NiAl [Pm3̄m], unsupported 0.61-nm-thick nanosheet with (110) faces, made, 3-atomic-layer slab, ordered H adsorption on the top side at a coverage of 8.6 × 10¹⁴ atoms/cm², conduction along [11̄0] at 300 K; RPBE on rescaled r2SCAN geometries (remark: not checked against measurements); ballistic conductance per unit width for a Fermi level shift of -0.2 eV 5.35 G₀/nm; ballistic conductance per unit width for a Fermi level shift of -0.1 eV 5.96 G₀/nm; ballistic conductance per unit width for a Fermi level shift of +0.1 eV 6.39 G₀/nm; ballistic conductance per unit width for a Fermi level shift of +0.2 eV 5.94 G₀/nm
MoSi₂ [I4/mmm], unsupported 0.78-nm-thick nanosheet with (001) faces, made, 6 atomic layers, Si termination top and bottom, bulk-truncated d_12(Si–Mo) = 1.29 Å, ordered O adatoms (9.7 nm⁻²) on the top face only, 300 K, I ∥ [010]; PBEsol on rescaled r2SCAN geometries (remark: not checked against measurements; partly reconstructed from the ideal cut); width-normalized ballistic conductance 3.24 G₀/nm; ballistic conductance per unit area 0.322 ×10¹⁵ S/m²; ratio of ballistic conductance per cross-sectional area to that of the bulk 2.74; bulk-normalized conductivity (CRTA, same τ as bulk) 1.37
Ta [Im3̄m], unsupported 3.98-nm-thick nanosheet with (110) faces, made, 17-monolayer film, J ∥ [001], 300 K; RPBE on rescaled r2SCAN geometries (remark: not checked against measurements); width-normalized ballistic conductance 84.3 G₀/nm; ballistic conductance per unit area 1.63 ×10¹⁵ S/m²; ratio of ballistic conductance per cross-sectional area to that of the bulk 0.934; bulk-normalized conductivity (CRTA, same τ as bulk) 0.865
Ir [Fm3̄m], unsupported 1.78-nm-thick nanosheet with (111) faces, made, 8-atomic-layer slab, ordered H adsorption on the top side at a coverage of 7.8 × 10¹⁴ atoms/cm², conduction along [12̄1] at 300 K; PBEsol on rescaled r2SCAN geometries (remark: not checked against measurements); ballistic conductance per unit width for a Fermi level shift of -0.2 eV 35.2 G₀/nm; ballistic conductance per unit width for a Fermi level shift of -0.1 eV 34.6 G₀/nm; ballistic conductance per unit width for a Fermi level shift of +0.1 eV 32.8 G₀/nm; ballistic conductance per unit width for a Fermi level shift of +0.2 eV 34.6 G₀/nm
CoSi₂ [Fm3̄m], unsupported 0.61-nm-thick nanosheet with (111) faces, made, 6 atomic layers, Si termination top and bottom, bulk-truncated d_12(Si–Co) = 0.77 Å, ordered Cl adatoms (8.2 nm⁻²) on the top face only, 300 K, I ∥ [12̄1]; DFT (r2SCAN) (remark: not checked against measurements); width-normalized ballistic conductance 4.25 G₀/nm; ballistic conductance per unit area 0.537 ×10¹⁵ S/m²; ratio of ballistic conductance per cross-sectional area to that of the bulk 0.661; bulk-normalized conductivity (CRTA, same τ as bulk) 0.668; ballistic conductance relative to the clean film along the same crystal direction 0.518
W [Im3̄m], unsupported 1.83-nm-thick nanosheet with (111) faces, made, 20-monolayer film, J ∥ [101̄], 300 K; PBEsol + non-self-consistent spin-orbit coupling on rescaled r2SCAN geometries (remark: not checked against measurements); width-normalized ballistic conductance 8.96 G₀/nm; ballistic conductance per unit area 0.381 ×10¹⁵ S/m²; ratio of ballistic conductance per cross-sectional area to that of the bulk 0.462; bulk-normalized conductivity (CRTA, same τ as bulk) 0.199
NbSi₂ [P6₂22], unsupported 0.37-nm-thick nanosheet with (101̄0) faces, made, [0001] transport at 300 K, 5-atomic-layer slab with two Si-terminated surfaces, each cleaved 0.66 Å above the underlying Si layer; PBEsol on rescaled r2SCAN geometries (remark: not checked against measurements); ballistic conductance per unit width for a Fermi level shift of -0.2 eV 2.15 G₀/nm; ballistic conductance per unit width for a Fermi level shift of -0.1 eV 1.90 G₀/nm; ballistic conductance per unit width for a Fermi level shift of +0.1 eV 2.14 G₀/nm; ballistic conductance per unit width for a Fermi level shift of +0.2 eV 2.94 G₀/nm
Mo₂N [I4₁/amd], unsupported 0.4-nm-thick nanosheet with (001) faces, made, 6 atomic layers, 300 K, current along the more conductive in-plane <100> axis; RPBE on rescaled r2SCAN geometries (remark: not checked against measurements); width-normalized ballistic conductance 4.81 G₀/nm; ballistic conductance per unit area 0.933 ×10¹⁵ S/m²; ratio of ballistic conductance per cross-sectional area to that of the bulk 1.01; bulk-normalized conductivity (CRTA, same τ as bulk) 1.40